{"compound": "Au2Al", "space_group": "Cmc21", "method": "DFT (PBEsol)", "enthalpy of formation [eV per atom]": -0.34, "experiment": "Au2Al (phase not stated): formation enthalpy = -25 kcal/mol (298 K)"}
{"compound": "La-Y-Pd-Cu compound LaYPdCu", "space_group": "Amm2", "method": "r2SCAN meta-GGA", "volume [Å³/atom]": 23.7}
{"compound": "YHfCu2", "space_group": "P4/mmm", "system": "on the lattice of YHfZn2", "method": "HSE06 hybrid DFT", "theoretical bandgap energy [eV]": 0.00}
{"compound": "MoSi3C4", "space_group": "P3m1", "method": "DFT (PBEsol)", "bulk modulus [GPa]": 225}